Computed values

PBEsol ΔSCF on r2SCAN+rVV10 geometries run on bare (110) face of RuAl, N atom (bonded to H and 2 C, and to Ru of the surface) of intact adsorbed HNEt2, θ = 1.00 nm⁻² (remark: not checked against measurements) finished: core-level N 1s binding-energy shift (relative to N bonded to H and 2 C in gaseous HNEt2, after adding the adsorbate-free surface's work function) = 0.40 eV